DFT results

crystal, symmetry, system, method, remark, result
In8PAs6Sb, No. 42, "point defect P_{In}^{×} (next to 4 As), 32-atom supercell", r2SCAN+D3(BJ)-ATM, -, net spin magnetisation per cell 0.000 μB; largest atomic spin magnetic moment 0.000 μB
corundum-type In2O3, No. 167, "point defect Na_{In}, 1 in every 16 substituted", r2SCAN meta-GGA, -, net spin magnetisation per cell 2 μB; largest atomic spin magnetic moment 0.282 μB
GeSe2, No. 122, "point defect Sc_{Ge}, 1 in every 10 substituted", DFT (PBEsol), "doubtful: the moment doesn't fit the electron count, so bands are partly filled on this k-mesh", net spin magnetisation per cell 0.783 μB; largest atomic spin magnetic moment 0.028 μB
K3YB2O6, Pnnm, "P substituting for O (site 2 of 2), 1 in 24", DFT (PBEsol), -, net spin magnetisation per cell 1 μB; largest atomic spin magnetic moment 0.277 μB
CsSr2Nb3O10, P4/mmm, "Mo substituting for Nb (6-fold site), 1 in 6", RS-DDH, doubtful, net spin magnetisation per cell 0.500 μB; largest atomic spin magnetic moment 0.451 μB
scheelite-type WBaO4, No. 88, "point defect Cd_{W}, 1 in every 8 substituted", BLYP, -, net spin magnetisation per cell 4 μB; largest atomic spin magnetic moment 0.879 μB
UWB4, Cmmm, "neutral U-on-W antisite, 24-atom cell", r2SCAN meta-GGA, doubtful, net spin magnetisation per cell 6.17 μB
Fe2Rh6B, Fm-3m, "C substituting for B, 1 in 4", DFT (PBEsol), doubtful, net spin magnetisation per cell 33.63 μB